substitutional Sc at the Cu site 1.0 Å below the Al-terminated θ-CuAl₂(001) surface, relaxed Sc position: off-site by rev-vdW-DF2 (remark: a whole plane shifted sideways, so it may depend on the slab's size) => height of Sc above the clean surface's top atoms -0.51 Å, displacement of Sc from the lattice site 0.86 Å, distance from Sc to the nearest Al 2.80 Å, distance from Sc to the nearest Cu 2.95 Å, Bader charge of Sc 1.18 e, largest displacement of a host atom 1.41 Å
scandium incorporated at one Si lattice site 0.5 Å beneath the Si-terminated (112) surface of WSi₂ (tetragonal), relaxed Sc position: off-site by rev-vdW-DF2 => height of Sc above the clean surface's top atoms 0.53 Å, displacement of Sc from the lattice site 1.63 Å, distance from Sc to the nearest Si 2.58 Å, distance from Sc to the nearest W 2.90 Å, Bader charge of Sc 1.33 e, largest displacement of a host atom 0.95 Å